Calculations on the gas-phase dissociative electron attachment e⁻ + GaMe2(OAc) → GaMe(OAc) + CH3⁻ with r²SCAN-D4//ωB97X-D3(BJ) (remark: not checked against measurements) yield a thermochemical onset at 0 K of 3.20 eV.
With r2SCAN meta-GGA, we obtain for an O atom (bonded to 2 In and 1 Ga at 1.86 to 2.14 Å) in amorphous 4:1:1 indium-gallium-zinc oxide (defect-free, melt-quenched sample 4) (remark: such values missed their lab check; a learned potential made the glass) a ¹⁷O QCC (C_Q) of 5.41 MHz and a quadrupole asymmetry parameter η of 0.15.
With harmonic transition-state theory on rev-vdW-DF2, we obtain for surface dissociation of adsorbed N2 to 2 adsorbed N atoms on the silicon-terminated (111) facet of CoSi2 (remark: this method missed its lab check on barriers; the surface itself rearranges; a much lower path may exist) a decadic logarithm of the forward rate coefficient in s⁻¹ at 200 °C of -13.3, a decadic logarithm of the forward rate coefficient in s⁻¹ at 300 °C of -9.5, a decadic logarithm of the forward rate coefficient in s⁻¹ at 400 °C of -6.7, a base-10 logarithm of the per-site reverse rate constant in s⁻¹ at 300 °C and unit coverages of 2.2 and a log10 of the probability of reaction per surface impingement from the gas at 300 °C of -21.8.
Calculations on the aqueous reaction SiF3(Si(SiH3)3) + H2O2 → SiF3(OSi(SiH3)3) + H2O (undissociated solutes at 1 mol L⁻¹ in pure water, no explicit solvent molecules) with DLPNO-CCSD(T)/CBS//B3LYP-D4 plus ωB97M-V/SMD solvation (remark: checked against only a few measurements) yield a free energy of reaction ΔG_r (T = 25 °C) of -510.1 kJ mol⁻¹.